First-principles data

Within LAK on r2SCAN geometries, an O atom (bonded to 4 In; 3.98 Å from the defect) at an O vacancy (charge 0; the missing O was bonded to 4 In; nearest metals In at 1.8 Å, In at 1.9 Å, In at 2.4 Å, In at 2.5 Å and Ga at 3.5 Å) in non-crystalline In-Ga oxide of metal composition In:Ga = 2:1 (remark: such values missed their lab check; a learned potential made the glass) is found to have a NQCC C_Q for ¹⁷O of 2.18 MHz. Within r²SCAN, an O atom (neighbours Ga at 1.84 Å (which has 4 O), Zn at 1.93 Å (4 O), Zn at 1.96 Å (4 O); 3.05 Å from the defect) at an O vacancy holding one H (charge +1; as H on metal; the missing O was bonded to 4 Zn; nearest metals Zn at 1.9 Å, Zn at 2.0 Å, Zn at 2.0 Å, Zn at 2.4 Å and Zn at 3.1 Å) in non-crystalline Ga-Zn oxide of metal composition Ga:Zn = 1:5 (remark: such values missed their lab check; a learned potential made the glass) is found to have a NQCC C_Q for ¹⁷O of 5.16 MHz and a quadrupolar asymmetry parameter ηQ of 0.11. Within HSE06 on r2SCAN geometries, an O atom (bonded to 1 In and 3 Zn; 3.94 Å from the defect) at interstitial H (charge -1; as H on metal; nearest metals Ga at 1.8 Å, In at 1.9 Å, Ga at 2.6 Å, In at 2.8 Å and Zn at 3.5 Å) in amorphous InGaZnO4 (cooled at 3 K/ps) (remark: such values missed their lab check; a learned potential made the glass; usually not the lowest form at this charge; includes a lasting rearrangement of the glass; the sign means little, as η is near 1) is found to have a NQCC C_Q for ¹⁷O of -2.53 MHz. Within r²SCAN, an O atom (bonded to 3 In; 3.57 Å from the defect) at an O vacancy (charge +2; the missing O was bonded to 3 In and 1 Zn; nearest metals In at 2.2 Å, Zn at 2.2 Å, In at 2.5 Å, In at 2.5 Å and Zn at 3.2 Å) in amorphous In-Zn oxide (In:Zn = 1:2) (remark: such values missed their lab check; a learned potential made the glass; includes a lasting rearrangement of the glass) is found to have a NQCC C_Q for ¹⁷O of 4.94 MHz and a quadrupolar asymmetry parameter ηQ of 0.68. An O atom (bonded to 3 Ga; 2.55 Å from the defect) at an O vacancy with one H 2.6 Å away (charge -1; as H on metal; the missing O was bonded to 1 Ga and 3 Zn; the metals nearest to the vacant site are Ga at 1.5 Å, Zn at 1.7 Å, Zn at 1.8 Å, Zn at 3.0 Å and Ga at 3.3 Å) in non-crystalline In–Ga–Zn oxide with [In]:[Ga]:[Zn] = 1:3:2 was studied in LAK on r2SCAN geometries (remark: such values missed their lab check; a learned potential made the glass; metals trap two of the electrons, and in HSE06 such forms are almost never as stable as charge +1), where its NQCC C_Q for ¹⁷O equals 3.71 MHz. Within HSE06 on r2SCAN geometries, an O atom (bonded to 1 In and 2 Ga at 1.82 to 2.10 Å) in non-crystalline In–Ga–Zn oxide with [In]:[Ga]:[Zn] = 1:4:1 (pristine structure from quench run 7) (remark: such values missed their lab check; a learned potential made the glass) is found to have a NQCC C_Q for ¹⁷O of 5.03 MHz. Within r²SCAN, an O atom (bonded to 4 In at 2.10 to 2.26 Å) in non-crystalline In-Zn oxide of metal composition In:Zn = 2:1 (pristine structure from quench run 3) (remark: such values missed their lab check; a learned potential made the glass) is found to have a NQCC C_Q for ¹⁷O of -1.69 MHz and a quadrupolar asymmetry parameter ηQ of 0.53. Within r²SCAN, an O atom (bonded to 3 In and 1 Ga; 3.15 Å from the defect) at an O vacancy holding one H (charge +1; as H on metal; the missing O was bonded to 2 In and 2 Ga; nearest metals In at 2.1 Å, Ga at 2.2 Å, Ga at 2.4 Å, In at 2.5 Å and Zn at 2.9 Å) in non-crystalline In–Ga–Zn oxide with [In]:[Ga]:[Zn] = 2:3:1 (remark: such values missed their lab check; a learned potential made the glass) is found to have a NQCC C_Q for ¹⁷O of 3.20 MHz and a quadrupolar asymmetry parameter ηQ of 0.22. An O atom (bonded to 1 In and 3 Zn; 3.93 Å from the defect) at interstitial H (charge -1; as H on metal; nearest metals Zn at 1.8 Å, In at 1.9 Å, Ga at 2.6 Å, Ga at 3.0 Å and In at 3.0 Å) in non-crystalline In–Ga–Zn oxide with [In]:[Ga]:[Zn] = 3:2:1 was studied in HSE06 on r2SCAN geometries (remark: such values missed their lab check; a learned potential made the glass; usually not the lowest form at this charge), where its NQCC C_Q for ¹⁷O equals -2.10 MHz. An O atom (bonded to 3 Ga; 2.79 Å from the defect) at an O vacancy (charge +2; the missing O was bonded to 3 Ga; nearest metals Ga at 1.9 Å, Ga at 2.2 Å, Ga at 2.9 Å, Ga at 3.0 Å and Ga at 3.2 Å) in Ga2O3 in the amorphous state was studied in r²SCAN (remark: such values missed their lab check; a learned potential made the glass; includes a lasting rearrangement of the glass), where its NQCC C_Q for ¹⁷O equals 5.26 MHz and its quadrupolar asymmetry parameter ηQ equals 0.27. Within HSE06 on r2SCAN geometries, an O atom (bonded to 2 In and 2 Zn; to 3 In and 1 Zn without the defect; 2.24 Å from the defect) at interstitial H (charge -1; as H on metal; nearest metals Zn at 1.7 Å, In at 1.8 Å, In at 2.8 Å, In at 2.8 Å and Ga at 3.4 Å) in amorphous In-Ga-Zn oxide (In:Ga:Zn = 3:1:2) (remark: such values missed their lab check; a learned potential made the glass; usually not the lowest form at this charge; the sign means little, as η is near 1) is found to have a NQCC C_Q for ¹⁷O of -2.05 MHz. An O atom (bonded to 2 Ga and 1 Zn; 3.83 Å from the defect) at an O vacancy (charge 0; the missing O was bonded to 3 Ga; nearest metals Ga at 1.5 Å, Ga at 1.5 Å, Ga at 2.0 Å, Ga at 3.2 Å and Zn at 3.3 Å) in non-crystalline Ga-Zn oxide of metal composition Ga:Zn = 5:1 was studied in HSE06 on r2SCAN geometries (remark: such values missed their lab check; a learned potential made the glass; the sign means little, as η is near 1), where its NQCC C_Q for ¹⁷O equals -5.64 MHz. Within HSE06 on r2SCAN geometries, an O atom (bonded to 1 In, 1 Ga and 1 Zn; 3.05 Å from the defect) at an O vacancy (charge +2; the missing O was bonded to 1 In, 1 Ga and 1 Zn; nearest metals Zn at 2.4 Å, Ga at 2.8 Å, In at 2.9 Å, Ga at 3.1 Å and Ga at 3.2 Å) in non-crystalline In–Ga–Zn oxide with [In]:[Ga]:[Zn] = 1:2:1 (remark: such values missed their lab check; a learned potential made the glass) is found to have a NQCC C_Q for ¹⁷O of 6.07 MHz. Within r²SCAN, an O atom (bonded to 2 In and 2 Zn; 3.55 Å from the defect) at interstitial H (charge -1; as a hydroxyl; nearest metals In at 2.7 Å, Zn at 2.7 Å, Ga at 2.8 Å, Zn at 2.8 Å and Zn at 3.3 Å) in non-crystalline In–Ga–Zn oxide with [In]:[Ga]:[Zn] = 5:1:6 (remark: such values missed their lab check; a learned potential made the glass; it may ionize in a larger cell; metals trap two of the electrons, and in HSE06 such forms are almost never as stable as charge +1) is found to have a NQCC C_Q for ¹⁷O of -2.14 MHz and a quadrupolar asymmetry parameter ηQ of 0.41. Within r²SCAN, an O atom (bonded to 2 In and 1 Ga; to 3 In and 1 Ga without the defect; 2.53 Å from the defect) at interstitial H (charge -1; as H on metal; nearest metals In at 1.7 Å, In at 2.3 Å, Ga at 3.0 Å, In at 3.1 Å and Ga at 3.1 Å) in amorphous In-Ga oxide (In:Ga = 1:2) (remark: such values missed their lab check; a learned potential made the glass; usually not the lowest form at this charge) is found to have a NQCC C_Q for ¹⁷O of 3.76 MHz and a quadrupolar asymmetry parameter ηQ of 0.68. An O atom (bonded to 1 In and 2 Ga at 1.82 to 2.30 Å) in non-crystalline In–Ga–Zn oxide with [In]:[Ga]:[Zn] = 3:1:1 (pristine structure from quench run 6) was studied in HSE06 on r2SCAN geometries (remark: such values missed their lab check; a learned potential made the glass), where its NQCC C_Q for ¹⁷O equals 5.43 MHz.